First-principles data

Task: estimate the DFT (r2SCAN) result for the Co$_{2}$AlO$_{4}$ (211) surface in Imma, No. 74.
Answer: surface energy 1.85 J/m²

Q: What does r2SCAN+rVV10 give for the Ti$_{4}$Zn$_{2}$N (311) surface in Fd$\bar{3}$m, No. 227?
A: The surface energy is 2.36 J/m².

Task: estimate the r2SCAN+rVV10 result for the Zr$_{6}$Ru$_{7}$Al$_{16}$ (100) surface in Fm$\bar{3}$m, No. 225.
Answer: surface energy 2.26 J/m²

Q: What does DFT (r2SCAN) give for the ilmenite cobalt titanate (0001) surface?
A: The surface energy is 0.95 J/m².

Task: estimate the DFT (r2SCAN) result for the SrMg$_{8}$Hg$_{7}$Zn$_{16}$S$_{32}$ (101) surface in P$\bar{4}$2m, No. 111.
Answer: surface energy 0.47 J/m²

Q: What does r2SCAN+rVV10 give for the BiSb$_{15}$Br$_{48}$ (11$\bar{1}$) surface in Cm, No. 8?
A: The surface energy is 0.17 J/m².

Task: estimate the r2SCAN+rVV10 result for the LiCuIn$_{2}$Te$_{4}$ (110) surface in I$\bar{4}$, No. 82.
Answer: surface energy 0.44 J/m²

Task: estimate the DFT (r2SCAN) result for the Ba$_{5}$Pd$_{3}$ (15$\bar{1}$) surface in C2/m, No. 12.
Answer: surface energy 0.42 J/m²

Q: What does DFT (r2SCAN) give for the Ca$_{7}$GeTa$_{12}$O$_{38}$ (02$\bar{2}$1) surface in R3, No. 146?
A: The surface energy is 0.91 J/m².

Task: estimate the DFT (r2SCAN) result for the (100) surface of Ag8Mg16Ga7SbTe32 in I-42m.
Answer: surface energy 0.78 J/m²

Q: What does DFT-PBEsol give for the La$_{4}$Ir (001) surface in Pbcm, No. 57?
A: The surface energy is 0.72 J/m².

Task: estimate the DFT (r2SCAN) result for the zinc germanate (100) surface in Pnma, No. 62.
Answer: surface energy 0.93 J/m²